First-principles data

According to BEEF-vdW, a neutral Nb vacancy (V_{Nb}) (site 3 of 4) in ZrTaNb4N6 in P3m1, no. 156 (48-atom cell, from the pure elements) (remark: doubtful: it includes the strain energy of another functional's geometry) has a formation energy of 2.16 eV.
At the r2SCAN+rVV10 level, a neutral Br vacancy (V_{Br}) in FrNiBr3 in P6_3/mmc, no. 194 (30-atom cell, from the pure elements) (remark: doubtful: it includes the strain energy of another functional's geometry) shows a formation energy of 2.61 eV.
According to DFT-r2SCAN, a neutral Ba vacancy (V_{Ba}) (site 1 of 2) in Ba2RhNi in R3m, no. 160 (28-atom cell, from the pure elements) has a formation energy of 2.57 eV.
At the DFT (LDA) level, a neutral Ge-on-Sn antisite in SnGe2C in P-6m2 (32-atom cell, from the pure elements) (remark: doubtful: it includes the strain energy of another functional's geometry) shows a formation energy of 0.59 eV.
At the DFT-PBEsol level, a neutral Bi vacancy (V_{Bi}) in ScPb2BiO6 in P2_1/c, no. 14 (40-atom cell, from the pure elements) shows a formation energy of 5.42 eV.
At the DFT-HSE06 level, a neutral O vacancy (Vac_{O}) (next to 1 Mo and 1 V) in VNbMo2O10 in P4mm, no. 99 (28-atom cell, from the pure elements) (remark: doubtful: it includes the strain energy of another functional's geometry) shows a formation energy of 2.33 eV.
At the PET-OMat-S (machine-learned potential) level, a neutral P vacancy (V_{P}) (next to 1 Al and 3 In) in InGaAl2P4 in R3m, no. 160 (32-atom cell, from the pure elements) shows a formation energy of 1.94 eV.
According to MS1, a neutral As vacancy (V_{As}) (next to 3 Ga and 1 In) in InGa3As3Sb in Pm, no. 6 (32-atom cell, from the pure elements) (remark: doubtful: it includes the strain energy of another functional's geometry) has a formation energy of 2.83 eV.
According to DFT-PBEsol, a neutral Sn vacancy in NiSnTe4 in P2/m (24-atom cell, from the pure elements) has a formation energy of 0.98 eV.
According to AM05, a neutral Ar interstitial defect (Ar_{i}) in Y5Ru2Au in Fmmm, no. 69 (32-atom cell, from the pure elements) (remark: doubtful: it includes the strain energy of another functional's geometry) has a formation energy of 3.47 eV.
According to DFT-PBEsol, a neutral Ti-on-Cu antisite in Ti2CuAl in Pmmm (32-atom cell, from the pure elements) has a formation energy of 0.57 eV.
At the DFT-r2SCAN level, a neutral Y interstitial in Y5Au2Sb in I4/mcm (32-atom cell, from the pure elements) shows a formation energy of 3.33 eV.